Simulation summary

We ran r2SCAN on the Ir(i) defect in wurtzite GaN (P6_3mc, No. 186) (in the q = +1 charge state) (remark: such values missed their lab check) and found that its initial-state N 1s binding-energy shift from the perfect crystal (one atom 1.8 Å from the defect's centre) is 1.01 eV, its initial-state N 1s binding-energy shift from the perfect crystal (mean over 2 atoms 2.2 Å from the defect's centre) is 0.93 eV, its initial-state N 1s binding-energy shift from the perfect crystal (mean over 2 atoms 3.0 Å from the defect's centre) is 0.28 eV, its initial-state N 1s binding-energy shift from the perfect crystal (one atom 3.4 Å from the defect's centre, the lower in value of 2 sorts there) is 0.26 eV, its initial-state N 1s binding-energy shift from the perfect crystal (mean over 2 atoms 3.4 Å from the defect's centre, the higher in value of 2 sorts there) is 0.53 eV and its initial-state N 1s binding-energy shift from the perfect crystal (mean over 2 atoms 3.6 Å from the defect's centre) is 0.57 eV.

We ran r2SCAN on the N(Si) defect in beta-Si3N4 (in the q = -3 charge state) (remark: such values missed their lab check) and found that its initial-state N 1s binding-energy shift from the perfect crystal (one atom 3.1 Å from the defect's centre) is -1.54 eV and its initial-state N 1s binding-energy shift from the perfect crystal (one atom 3.4 Å from the defect's centre) is -1.50 eV.